DFT results

- Na2O (Fm-3m): HSEsol magnetization M 0.00 μB per atom
- ordered RhIn$_{0.2}$Al$_{0.8}$ (P4/mmm, No. 123): r²SCAN magnetization M 0.00 μB per atom
- Ba(VO)$_{2}$(PO$_{4}$)$_{2}$ (P2$_{1}$/c, No. 14): r2SCAN+U magnetization M 0.00 μB per atom
- Zr$_{2}$Be$_{2}$Zn (P4/mbm, No. 127): r²SCAN magnetization M 0.00 μB per atom